Calculated properties

compound & system & method & remark & core-level Si 2p3/2 binding-energy shift (relative to Si bonded to 3 H and N in gaseous SiH3(NSi2H6)) [eV] \\
\hline
bare monoclinic HfO2(-111) & Si atom (bonded to 3 H and N; one of 2 alike) of intact adsorbed trisilylamine, coverage 0.76 per nm² & PBEsol ΔSCF on r2SCAN+rVV10 geometries & not checked against measurements; at best metastable, as a reacted form is lower & -0.74 \\